Te replacing Sb (TeSb) in GaAlAsSb in P3m1 (-2% biaxial strain in the (0001) plane (indexed on the ordered cell), 1 in 9) was studied in DFT (LDA), where its calculated width of the largest electronic gap close to EF equals 0.348 eV and its calculated E_gap (HOMO-LUMO) equals 0.000 eV.

The (10-10) surface of TaW2 in P-3m1 (7.9 Å film) was studied in revPBE (remark: doubtful: it includes the strain energy of another functional's geometry), where its γ_surf equals 3.34 J/m^2.

Within r2SCAN+rVV10, the (11-20) PbSnSSe surface in R3m (thickness t = 8.5 Å) is found to have a calculated direct band gap of 1.325 eV.

Within DFT-PBEsol, Rb replacing Ba (RbBa) in BaSrNiWO6 in F-43m (on 1 of 4 sublattice sites) (remark: doubtful) is found to have an energy of substitution of 3.96 eV.

Within DFT-r2SCAN, In replacing Ir (InIr) in TiIrO4 in Cmmm (on 1 of 4 sublattice sites) is found to have a density of states within about 0.4 eV of the Fermi energy of 0.353 states/eV per atom.

A freestanding sheet of SnF4 in I4/mmm (3L) was studied in rev-vdW-DF2, where its ionization potential (IP) equals 10.89 eV.

Within HSE06+D3(BJ), the (111) surface of antifluorite Mg2Ge in Fm-3m (11.0 Å film) is found to have a CBM depth below vacuum of 2.57 eV.

Within PET-MAD-S 1.6 (machine-learned potential), a neutral missing C atom (VC) (site 2 of 3) in Ta3NbC4 in Pmmm (relative to the pure elements, supercell of 32 atoms) is found to have an E_f of 0.55 eV.

Within AM05, Pt4Ni3PdSi8 in Pm is found to have a density of states within about 0.4 eV of the Fermi energy of 0.290 states/eV per atom.

A neutral Cl vacancy in rock-salt LiCl in Fm-3m (54-atom cell) was studied in DFT-PBEsol, where its total spin magnetic moment of the cell equals 1.005 μB and its maximum local spin moment equals 0.018 μB.

Within DFT (LDA), a sheet of α-SnO in P4/nmm (1 layer) is found to have a cleaving energy of 0.50 J/m^2.

Within HSE06@PBE, a neutral missing Ge atom (VGe) in GeSiO4 in P2_1 (24 atoms per supercell) is found to have a calculated E_gap (HOMO-LUMO) of 2.461 eV, a total spin magnetic moment of the cell of 4 μB and a maximum local spin moment of 0.581 μB.

A neutral missing P atom (VP) in LiFeP in P4/nmm (24 atoms per supercell) was studied in DFT (LDA), where its density of states within about 0.4 eV of the Fermi energy equals 0.581 states/eV per atom, its spin polarization around the Fermi energy equals -30.41 %, its total spin magnetic moment of the cell equals 5.333 μB and its maximum local spin moment equals 1.401 μB.

S substituting for As (site 6 of 6) in InGaAs2 in Cm (8.33% S) was studied in DFT-r2SCAN, where its lattice parameter a equals 21.60 Å, its unit cell dimension b equals 4.164 Å, its unit-cell parameter c equals 7.275 Å, its doped-site bond distance d_avg, averaged over the 4 nearest neighbours equals 2.585 Å and its per-atom volume change ΔV/V0 equals 0.656 %.

Within DFT-PBE, the (11-20) Li2TaNbO6 surface in R-3 (thickness t = 7.8 Å) is found to have a CBM depth below vacuum of 4.20 eV.

naquite (FeSi) was studied in DFT-HSE06, where its calculated width of the largest electronic gap close to EF equals 1.417 eV and its calculated E_gap (HOMO-LUMO) equals 1.417 eV. As measured, FeSi (P213) has a band gap of 0.04 eV (approximate, correlated semiconductor, low-temperature gap).

Within DFT-r2SCAN, Si replacing B (SiB) (site 2 of 2) in Al2BAs3 in P3m1 (on 1 of 6 sublattice sites) (remark: doubtful) is found to have a total spin magnetic moment of the cell of 0.375 μB and a maximum local spin moment of 0.057 μB.

Within HSE06@PBE, the (010) MgZnO2 surface in C2/m (thickness t = 7.6 Å) is found to have an ionization potential (IP) of 6.23 eV.

HfRu2IrO8 in Immm was studied in DFT-r2SCAN, where its density of states within about 0.4 eV of the Fermi energy equals 0.581 states/eV per atom.

the (110) WCu surface in P4/mmm (thickness t = 7.5 Å) was studied in DFT-PBE, where its γ_surf equals 2.34 J/m^2.

Within DFT-PBE, alpha-Ge3N4 is found to have a calculated width of the largest electronic gap close to EF of 1.980 eV and a calculated E_gap (HOMO-LUMO) of 1.980 eV.

The (110) surface of CoNiSi2 in Pmm2 (4.3 Å film) was studied in DFT-PBEsol, where its average distance from each atom to its closest neighbor equals 2.288 Å, its film thickness measured between the outermost atomic centers equals 2.331 Å and its shortest interatomic distance d_min equals 2.245 Å.

Within DFT (LDA), a (111) thin film of Ag3In (thickness ≈ 10 Å, Cd substituted for the outermost Ag) is found to have a vacuum work function of 4.27 eV.

Within DFT-PBEsol, the (001) MnP-type NiSi surface in Pnma (thickness t = 8.3 Å) is found to have a vacuum work function of 4.48 eV. As measured, NiSi (Pnma) has a work function of 4.82 eV.